Simulation summary

Calculations on monoclinic CaMg<sub>2</sub>In<sub>8</sub> (space group #12) with r2SCAN meta-GGA yield a mean Ca Bader volume of 14.9 Å³, a mean Mg Bader volume of 8.7 Å³ and a mean In Bader volume of 30.3 Å³.
With r2SCAN meta-GGA, we obtain for orthorhombic TiNiRuPt (space group #47) a mean Ti Bader volume of 8.7 Å³, a mean Ni Bader volume of 11.3 Å³, a mean Ru Bader volume of 15.7 Å³ and a mean Pt Bader volume of 18.2 Å³.
With r2SCAN meta-GGA, we obtain for orthorhombic Gd<sub>5</sub>Pt<sub>2</sub>In<sub>4</sub> (space group #55) a mean Gd Bader volume of 19.4 Å³, a mean Pt Bader volume of 27.6 Å³ and a mean In Bader volume of 30.3 Å³.
With r2SCAN meta-GGA, we obtain for triclinic ZrTi<sub>2</sub>Ni<sub>6</sub> (space group #2) a mean Zr Bader volume of 12.7 Å³, a mean Ti Bader volume of 9.5 Å³ and a mean Ni Bader volume of 14.0 Å³.
With r2SCAN meta-GGA, we obtain for tetragonal BaNi<sub>4</sub>In<sub>6</sub> (space group #121) a mean Ba Bader volume of 24.6 Å³, a mean Ni Bader volume of 15.4 Å³ and a mean In Bader volume of 22.8 Å³.
Calculations on orthorhombic SrRhO<sub>3</sub> (space group #62) with r2SCAN meta-GGA yield a mean Sr Bader volume of 15.0 Å³, a mean Rh Bader volume of 10.8 Å³ and a mean O Bader volume of 11.6 Å³.
With r2SCAN meta-GGA, we obtain for MgGa2O4 (space group R3m) a mean Mg Bader volume of 4.7 Å³, a mean Ga Bader volume of 7.5 Å³ and a mean O Bader volume of 13.0 Å³.
Calculations on rhombohedral CePa<sub>3</sub>Se<sub>8</sub> (space group #166) with r2SCAN+rVV10 yield a mean Ce Bader volume of 20.7 Å³, a mean Pa Bader volume of 20.5 Å³ and a mean Se Bader volume of 30.1 Å³.
Calculations on Mn2Pt5Cu (space group I4/mmm) with r2SCAN meta-GGA yield a mean Mn Bader volume of 9.7 Å³, a mean Pt Bader volume of 17.2 Å³ and a mean Cu Bader volume of 11.1 Å³.
Calculations on monoclinic VMo<sub>2</sub>Pd<sub>8</sub> (space group #12) with r2SCAN meta-GGA yield a mean V Bader volume of 10.2 Å³, a mean Mo Bader volume of 13.7 Å³ and a mean Pd Bader volume of 15.7 Å³.
Calculations on tetragonal V<sub>4</sub>Ru<sub>5</sub>Ge (space group #123) with r2SCAN meta-GGA yield a mean V Bader volume of 9.3 Å³, a mean Ru Bader volume of 17.1 Å³ and a mean Ge Bader volume of 12.1 Å³.
With r2SCAN+rVV10, we obtain for ZnSn4Sb5 (space group R3m) a mean Zn Bader volume of 18.8 Å³, a mean Sn Bader volume of 33.3 Å³ and a mean Sb Bader volume of 39.4 Å³.
Calculations on orthorhombic ordered Mg<sub>0.5</sub>Hg<sub>0.5</sub>Se (space group #31) with r2SCAN+rVV10 yield a mean Mg Bader volume of 6.9 Å³, a mean Hg Bader volume of 26.8 Å³ and a mean Se Bader volume of 38.1 Å³.
Calculations on monoclinic palladium(II) sulfate (space group #15) with r2SCAN meta-GGA yield a mean Pd Bader volume of 19.1 Å³, a mean S Bader volume of 3.5 Å³ and a mean O Bader volume of 15.2 Å³.
Calculations on K2PaI8 (space group C2/m) with r2SCAN+rVV10 yield a mean K Bader volume of 23.3 Å³, a mean Pa Bader volume of 20.9 Å³ and a mean I Bader volume of 52.7 Å³.
Calculations on tetragonal Cs<sub>2</sub>VBr<sub>5</sub> (space group #107) with r2SCAN+U+rVV10 yield a mean Cs Bader volume of 38.3 Å³, a mean V Bader volume of 11.5 Å³ and a mean Br Bader volume of 39.0 Å³.
Calculations on rhombohedral Bi<sub>6</sub>TeO<sub>12</sub> (space group #148) with r2SCAN meta-GGA yield a mean Bi Bader volume of 19.2 Å³, a mean Te Bader volume of 8.8 Å³ and a mean O Bader volume of 14.5 Å³.
With r2SCAN+rVV10, we obtain for monoclinic Fr<sub>5</sub>RbH<sub>6</sub> (space group #12) a mean Fr Bader volume of 46.4 Å³, a mean Rb Bader volume of 32.4 Å³ and a mean H Bader volume of 19.4 Å³.
With r2SCAN meta-GGA, we obtain for tetragonal Ba<sub>3</sub>Sb<sub>2</sub>O<sub>7</sub> (space group #139) a mean Ba Bader volume of 24.0 Å³, a mean Sb Bader volume of 11.6 Å³ and a mean O Bader volume of 14.6 Å³.
With r2SCAN+U, we obtain for orthorhombic BaNiF<sub>5</sub> (space group #19) a mean Ba Bader volume of 22.7 Å³, a mean Ni Bader volume of 7.1 Å³ and a mean F Bader volume of 13.0 Å³.
With r2SCAN+rVV10, we obtain for Ba2GaSb2 (space group C2/m) a mean Ba Bader volume of 29.8 Å³, a mean Ga Bader volume of 24.9 Å³ and a mean Sb Bader volume of 44.7 Å³.
Calculations on monoclinic Y<sub>4</sub>SiAsTe<sub>2</sub> (space group #10) with r2SCAN+rVV10 yield a mean Y Bader volume of 16.4 Å³, a mean Si Bader volume of 35.1 Å³, a mean As Bader volume of 34.4 Å³ and a mean Te Bader volume of 40.2 Å³.
Calculations on trigonal Rb<sub>3</sub>CaSn<sub>2</sub>Br<sub>9</sub> (space group #164) with r2SCAN+rVV10 yield a mean Rb Bader volume of 34.9 Å³, a mean Ca Bader volume of 13.1 Å³, a mean Sn Bader volume of 21.7 Å³ and a mean Br Bader volume of 44.1 Å³.
With r2SCAN meta-GGA, we obtain for TiTa2Nb (space group F-43m) a mean Ti Bader volume of 11.5 Å³, a mean Ta Bader volume of 20.7 Å³ and a mean Nb Bader volume of 18.5 Å³.